compound  symmetry  case  functional  remark  result
amorphous phase of LaAlO3  -  reaction La-O + NH3 → La-NH2 + H-O of one molecule with one La-O bond, at one 2.79 Å bond picked for a low transition state, with the attacked La bonded to 6 O, and the leaving O to 4 La at angles of 87°, 127° and 130° to the bond  rev-vdW-DF2 on r2SCAN+rVV10 geometries  barely checked against measurements; a learned potential made the glass; other bonds change too; probably about 0.2 eV too low, to judge by coupled cluster on molecules; the search is unsure in glasses with a metal; the attacked bond doesn't fully break  energy of the activated complex relative to the free gas and the bare glass -0.26 eV; activation energy Ea from the lowest-energy pre-reaction state at the bond 0.46 eV
C  Fd-3m  in tension along [210], other stresses relaxed  r2SCAN  -  deformation energy ΔE at 1% strain in tension 1.9 meV/atom; deformation energy ΔE at 2.5% strain in tension 12.0 meV/atom; deformation energy ΔE at 5% strain in tension 46.4 meV/atom; deformation energy ΔE at 7.5% strain in tension 100.2 meV/atom; deformation energy ΔE at 10% strain in tension 170.3 meV/atom; deformation energy ΔE at 12.5% strain in tension 253.9 meV/atom
sinoite (Si2N2O)  -  complex formed by the O vacancy and an Al-for-Si substitution, charge 0, spin 1/2, about C1 symmetry, nucleus: O with 2 Si at 1.62 to 1.63 Å, 3.72 Å from the atom with the most spin, mean of 2 alike  HSE06  this charge is never the stable one  Fermi contact hyperfine coupling a_iso of ¹⁷O -4.04 MHz; uniaxial hyperfine constant b of the oxygen-17 nucleus (A∥ = a + 2b) -0.47 MHz; oxygen-17 quadrupole coupling constant (QCC) -5.42 MHz; η_EFG 0.08; ∫(ρ↑ − ρ↓) dV over the atom's Voronoi cell 0.003 electrons; spin-up minus spin-down p occupation in the atom's PAW sphere 0.002 electrons
amorphous Si3N4 with 4.3 NH2 and 4.3 NH per nm²  -  N atom (bonded to 2 C and Hf; one of 3 alike) of intact adsorbed Hf(NMe2)4, coverage 0.86 per nm²  HSE06 ΔSCF on r2SCAN+rVV10 geometries  not checked against measurements; one small patch, and a learned potential made the glass; the surface is metastable, as it has a lower form; a bond of the surface opens  N 1s BE shift from N attached to 2 C and one Hf in TDMAHf vapor -0.73 eV
B2 on Al/Rh-terminated RhAl(110)  -  -  rev-vdW-DF2  this method missed its lab check  energy of formation from BH3(g) and H2(g) -0.60 eV
single O2 molecule in an interstitial position in amorphous InGaZnO4 cooled from the melt at 3 K/ps  -  at a site beside a void where it rests at charge 0 as a triplet O2 molecule, with O bonded to no metal, and O bonded to no metal, Fermi level at the conduction band minimum, against O2 gas  HSE06  a learned potential made the glass; not checked against measurements, and a related check on crystals missed; without dispersion; one site in one model  energy required to form the defect in charge state 0 1.14 eV
reaction Ir(CH2CHCHCH2)(Cp)* + O* → Ir(Cp)* + CH2CHCHCH2O* on Ir(211)  -  -  harmonic transition-state theory on rev-vdW-DF2  this method missed its lab check on barriers; the barrier may be far too high, as the path may not begin at the reactant's lowest pose; only an estimate, as no saddle converged  log10 of the forward rate coefficient in s⁻¹ per surface site at 200 °C, for unit coverages of the reactants -10.0; log10 of the forward rate coefficient in s⁻¹ per surface site at 300 °C, for unit coverages of the reactants -5.6; log10 of the forward rate coefficient in s⁻¹ per surface site at 400 °C, for unit coverages of the reactants -2.6; log10 of the reverse rate constant in s⁻¹ at 300 °C, per site at unit coverages -14.5
indium gallium oxide (amorphous, 2 In per 1 Ga)  -  O atom (bonded to 2 In and 1 Ga; 3.96 Å from the defect) at interstitial H (charge -1; as a hydroxyl; nearest metals In at 2.5 Å, Ga at 2.5 Å, In at 2.6 Å, In at 2.6 Å and In at 2.9 Å)  LAK on r2SCAN geometries  such values missed their lab check; a learned potential made the glass; it may ionize in a larger cell; metals trap two of the electrons, and in HSE06 such forms are almost never as stable as charge +1; includes a lasting rearrangement of the glass  C_Q(¹⁷O) 4.27 MHz